Al3In4NP6 in R3m, #160 was studied in DFT-HSE06, where its volume equals 21.9 Å³/atom. Al2Fe3Ge in P-3m1, #164 was studied in DFT-PBEsol, where its volume equals 11.4 Å³/atom.